Simulation summary

HSE gives neutral V(Ni) (site 2 of 2) in NbNi2 (#194) (Ni-rich environment, 36 atoms per supercell) (remark: doubtful: it includes the strain energy of another functional's geometry) a formation energy E_f of 1.72 eV.

GGA-PBEsol gives a neutral In vacancy (next to 4 As) in In5As4Sb (Cm) (30-atom cell, from the pure elements) (remark: doubtful) a formation energy E_f of 3.09 eV.

HSE predicts that neutral N(i) in ZrPd14Bi (#123) (32-atom simulation cell, with respect to the elemental phases) (remark: doubtful: it includes the strain energy of another functional's geometry) has a formation energy E_f of 2.07 eV.

MS-PBEl predicts that neutral V(Bi) in Sc5Si2Bi (#69) (32-atom simulation cell, with respect to the elemental phases) (remark: doubtful: it includes the strain energy of another functional's geometry) has a formation energy E_f of 3.61 eV.

vdW-DF3-opt2 predicts that a neutral H interstitial in In3AlSb4 (P-1) (32-atom cell, from the pure elements) (remark: doubtful: it includes the strain energy of another functional's geometry) has a formation energy E_f of 0.74 eV.

r²SCAN gives neutral As(i) in ordered AlP0.25As0.75 (#6) (32-atom simulation cell, with respect to the elemental phases) a formation energy E_f of 3.21 eV.

r2SCAN+D3(BJ)-ATM predicts that neutral Al(Sb) (site 5 of 7) in In2Ga3Al2Sb7 (#44) (28-atom simulation cell, with respect to the elemental phases) (remark: doubtful) has a formation energy E_f of 1.80 eV.

DFT-LDA gives neutral V(N) (site 1 of 3) in Zr4N3 (#160) (Zr-rich environment, 28 atoms per supercell) (remark: doubtful: it includes the strain energy of another functional's geometry) a formation energy E_f of 0.21 eV.